Calculated properties

HSE06 hybrid DFT predicts that rhombohedral Sc₃InS₆ [R3] has a HSE06 band gap of 2.40 eV.